Computed values

## bare Rh(111), surface Rh atom (bonded to H and 9 Rh; level with the adsorbate-free surface's top heavy atom; one of 4 alike) beside reacted H2Se (split into Se (on Rh) and 2 × H (on Rh)), coverage 1.01 per nm²
PBEsol ΔSCF on r2SCAN+rVV10 geometries results
remark: its lab check passed, but had no case like this; other products may be lower
core-level Rh 3d5/2 binding energy (from the Fermi level, calibrated to one measured line): 306.80 eV
core-level Rh 3d5/2 binding-energy shift (relative to the substrate's own line): -0.41 eV